First-principles data

hexagonal Ni2As [P-62m, no. 189] / r²SCAN / shear modulus of elasticity: 27 GPa / Young's modulus (Y): 77 GPa
B2 FeCo [Pm-3m, no. 221] / r²SCAN / shear modulus of elasticity: 118 GPa / Young's modulus (Y): 296 GPa
tetragonal Ta4Tc [I4/m, no. 87] / r²SCAN / shear modulus of elasticity: 85 GPa / Young's modulus (Y): 227 GPa
orthorhombic Fe2Co5Ga [Pbam, no. 55] / r²SCAN / shear modulus of elasticity: 60 GPa / Young's modulus (Y): 161 GPa